Computed values

At the r2SCAN+rVV10 level, WMoN4H4 in #187 shows a shear modulus of 77 GPa and a Young's modulus of 183 GPa.